First-principles data

PBE gives Pb2Hf2N3F3 (Pmmm) (remark: without LO-TO splitting) a highest phonon wavenumber at q = 0 (without LO–TO splitting) of 801 cm^-1.